Simulation summary

Compound, Space group, Case, Method, Remark, Enthalpy of formation [eV per atom], observed
monoclinic ZrTiNb2N4, C2/m, -, DFT-PBE, -, -1.39, -
monoclinic HfZrS2Se2, Cm, "2D form, 1 layer", optB88-vdW, -, -1.52, -
TiFeCl6, R3, -, rev-vdW-DF2, -, -1.39, -
Ga2AuBi3, P6/mmm, -, PET-OMat-S (machine-learned potential), -, 0.08, -
Cs2CdHgBr6, Fm-3m, -, DFT-PBEsol, -, -1.27, -
monoclinic WMoSe3Te, P2/m, "2D form, 1 layer", MACE-MPA-0+D3(BJ) (machine-learned potential), -, -0.42, -
Re3N, P-6m2, -, DFT (LDA), doubtful: it includes the strain energy of another functional's geometry, -0.24, -
SrPt3O4, Pm-3n, -, MACE-MPA-0 (machine-learned potential), -, -1.15, -
chalcopyrite copper aluminum sulfide, I-42d, -, PBE+D3, doubtful: it includes the strain energy of another functional's geometry, -0.93, -
wolframite indium tantalate, -, -, DFT-PBEsol, -, -2.41, -
monoclinic AlInGa4Se3S3, Cm, -, r2SCAN+rVV10, doubtful: it includes the strain energy of another functional's geometry, -0.76, -
orthorhombic Si5CGe4, Imm2, -, DFT (r2SCAN), doubtful: it includes the strain energy of another functional's geometry, 0.14, -
β-NaFeO2-type LISe, -, -, DFT-PBEsol, -, -0.84, -
monoclinic In2AlPAs2, Pm, -, DFT-PBEsol, -, -0.27, -
monoclinic Ni2GeSi, P21/m, -, DFT (LDA), doubtful: it includes the strain energy of another functional's geometry, -0.47, -
Ti2AlGaO6, R3, -, DFT-PBEsol, -, -2.63, -
Sr3Ca3Hg4, Amm2, -, PET-OMAD-S (machine-learned potential), -, -0.49, -
trigonal potassium aluminum molybdate, P-3m1, -, MS2, doubtful: it includes the strain energy of another functional's geometry, -2.37, -
monoclinic Pt3NiSi4, Pm, -, PW91, doubtful: it includes the strain energy of another functional's geometry, -0.57, -
monoclinic gallium sesquisulfide, -, -, PBE+D4, doubtful: it includes the strain energy of another functional's geometry, -0.82, formation enthalpy = -122.8 kcal/mol (298 K)
hexagonal HfZr, P-6m2, -, DFT-PBE, doubtful: it includes the strain energy of another functional's geometry, 0.01, -
trigonal GdLuO3, P3m1, -, DFT-PBEsol, -, -3.65, -
orthorhombic SnGeSe2, Pmn21, -, r2SCAN+rVV10, -, -0.34, -
monoclinic K8Ag2Au2BiSb3, Cm, -, PET-OMat-S+D3(BJ) (machine-learned potential), -, -0.41, -
orthorhombic SrPbHfTiO6, Pmmm, -, BLYP, doubtful: it includes the strain energy of another functional's geometry, -3.00, -
monoclinic Ta2Br5Cl3, Cm, -, PBE+D3(BJ), -, -1.22, -
monoclinic ZrPtS2Te2, Pm, -, PET-MAD-S 1.6 (machine-learned potential), doubtful: it includes the strain energy of another functional's geometry, -0.86, -
Lu2S3, R-3c, -, MACE-MPA-0 (machine-learned potential), -, -2.07, -
cubic Na7W, Pm-3, -, DFT-PBE, -, 0.84, -
Sc3In2N5, Immm, -, DFT (LDA), doubtful: it includes the strain energy of another functional's geometry, -1.40, -
orthorhombic KLaHf2O6, Imm2, -, DFT-PBEsol, doubtful: it includes the strain energy of another functional's geometry, -3.41, -
orthorhombic BaSr3Sn4O12, Pmm2, -, AM05, doubtful: it includes the strain energy of another functional's geometry, -2.20, -